Simulation summary

Calculations on RbBrF [I4/mmm] with HSE06 (remark: without LO-TO splitting) yield a highest zone-center phonon of 295 cm⁻¹. Calculations on Rb2AsOF5 [I4mm] with SevenNet-l3i5 (machine-learned potential) (remark: without LO-TO splitting) yield a highest zone-center phonon of 849 cm⁻¹.